DFT results

crystal; system; theory; remark; initial-state term of ΔEB(Cl 2p3/2) relative to Cl attached to Si in Si2Cl6 gas [eV]
clean hexagonal La2O3(0001); "Cl atom (in Cl4Si2; bonded to Si; one of 2 alike) of reacted Si2Cl6 (split into Cl4Si2 (on La and O) and 2 × Cl (on La)), areal coverage of 0.83 per square nanometer"; r²SCAN ΔSCF on r²SCAN+rVV10 geometries; "not checked against measurements; other products may be lower"; -1.32